Computed values

Y2OsNiSi3Ge (Pm) was studied in HSEsol (remark: doubtful: it includes the strain energy of another functional's geometry), where its mixing energy relative to Y2OsNiGe4 and Y2OsNiSi4 in the Amm2 structure equals -33.06 meV/atom.